| Formula | Space group | System | Functional | Result |
|---|---|---|---|---|
| CuRh₂Se₄ | Fd-3m | - | G0W0 from r²SCAN | G0W0 electron lifetime at 2 eV 4.8 fs; G0W0 electron inelastic mean free path at 2 eV 1.9 nm; G0W0 electron inelastic mean free path at 5 eV 2.7 nm; G0W0 hole lifetime at 2 eV 3.1 fs; inelastic scattering length of holes at 2 eV in the G0W0 approximation 0.42 nm |
| Al₃Si | Pm-3m | - | G0W0 from r²SCAN | G0W0 electron lifetime at 2 eV 12.7 fs; G0W0 electron inelastic mean free path at 2 eV 19.4 nm; G0W0 electron inelastic mean free path at 5 eV 4.3 nm; G0W0 hole lifetime at 2 eV 11.7 fs; inelastic scattering length of holes at 2 eV in the G0W0 approximation 15.4 nm |
| Sr₂CuGa | R3m | - | G0W0 from r²SCAN | G0W0 electron lifetime at 2 eV 2.7 fs; G0W0 electron inelastic mean free path at 2 eV 1.22 nm; G0W0 electron inelastic mean free path at 5 eV 0.4 nm; G0W0 hole lifetime at 2 eV 2.4 fs; inelastic scattering length of holes at 2 eV in the G0W0 approximation 1.3 nm |
| HgZrS₂ | C2/m | - | G0W0 from r²SCAN | G0W0 electron lifetime at 2 eV 2.89 fs; G0W0 electron inelastic mean free path at 2 eV 1.1 nm; G0W0 electron inelastic mean free path at 5 eV 1.0 nm; G0W0 hole lifetime at 2 eV 5.4 fs; inelastic scattering length of holes at 2 eV in the G0W0 approximation 1.9 nm |
| Pd₄GaSn | Pmn2₁ | start: r²SCAN | G0W0 from r²SCAN | G0W0 electron lifetime at 2 eV 14.0 fs; G0W0 electron inelastic mean free path at 2 eV 10.1 nm; G0W0 hole lifetime at 2 eV 10.4 fs; inelastic scattering length of holes at 2 eV in the G0W0 approximation 1.3 nm; G0W0 electron inelastic mean free path at 5 eV 2.1 nm |
| BiIn₂Te₃ | Immm | - | G0W0 from r²SCAN | G0W0 electron lifetime at 2 eV 7.9 fs; G0W0 electron inelastic mean free path at 2 eV 8.3 nm; G0W0 electron inelastic mean free path at 5 eV 1.93 nm; G0W0 hole lifetime at 2 eV 9.5 fs; inelastic scattering length of holes at 2 eV in the G0W0 approximation 6.5 nm |
| ordered Hf₀.₇₅Zr₀.₂₅N | P6₃/mmc | - | G0W0 from r²SCAN | G0W0 electron lifetime at 2 eV 8.9 fs; G0W0 electron inelastic mean free path at 2 eV 5.3 nm; G0W0 electron inelastic mean free path at 5 eV 0.7 nm; G0W0 hole lifetime at 2 eV 5.6 fs; inelastic scattering length of holes at 2 eV in the G0W0 approximation 4.2 nm |
| Co₂Ga₂Ge | P-3m1 | - | G0W0 from r²SCAN | G0W0 electron lifetime at 2 eV 7.2 fs; G0W0 electron inelastic mean free path at 2 eV 4.3 nm; G0W0 electron inelastic mean free path at 5 eV 2.3 nm; G0W0 hole lifetime at 2 eV 2.3 fs; inelastic scattering length of holes at 2 eV in the G0W0 approximation 0.4 nm |